crystal	space group	system	method	result
AuCu	Pm-3m	+1.2% (001) biaxial strain	AM05	density of states within about 0.2 eV of the Fermi energy 0.294 states/eV per atom; average v_F 11.09 10⁵ m/s; average of the two in-plane principal stresses (tension taken as positive) 0.336 GPa
B8 aluminium phosphide	-	(11-20)-plane biaxial strain: -2.25%, cell clamped out of plane	GGA-PBEsol	density of states within about 0.2 eV of the Fermi energy 0.153 states/eV per atom; average v_F 6.206 10⁵ m/s; elastic strain energy 14.03 meV/atom; average of the two in-plane principal stresses (tension taken as positive) -6.471 GPa
Pt2NiSi3	R3m	-	rev-vdW-DF2	density of states within about 0.2 eV of the Fermi energy 0.391 states/eV per atom
Ti5In3	Cmmm	-	GGA-PBEsol	density of states within about 0.2 eV of the Fermi energy 1.216 states/eV per atom